Calculated properties

Bi2YLi3Se6 (space group C2/m) was studied in DFT-r2SCAN, where its computed smallest direct gap equals 2.31 eV and its bandgap calculated with spin–orbit coupling (SOC) equals 1.38 eV.
K2TlRh3F12 (space group R-3m) was studied in DFT-HSE06, where its computed smallest direct gap equals 2.90 eV, its bandgap calculated with spin–orbit coupling (SOC) equals 2.76 eV and its computed min. direct gap (incl. SOC) equals 2.83 eV.
BaS3O9 (space group P21) was studied in DFT-HSE06, where its computed smallest direct gap equals 4.80 eV and its bandgap calculated with spin–orbit coupling (SOC) equals 4.77 eV.
Within DFT-HSE06, KBaFe2Br8 (space group P1) is found to have a computed smallest direct gap of 2.58 eV.